Simulation summary

K_As in α-As2Te3 (Wyckoff letter i, multiplicity 4, bonded to 3 Te, mean bond length 2.67 Å) was studied in r2SCAN+rVV10, where its Q_Bader(K), q = 0 equals 0.76 e and its Q_Bader(K), q = -2 equals 0.73 e.
Within r²SCAN, K_Zr in ordered Hf0.5Zr0.5O2 (space group Cmmm) (remark: this charge state isn't settled) is found to have a Q_Bader(K), q = +1 of 0.82 e and a Q_Bader(K), q = -3 of 0.80 e.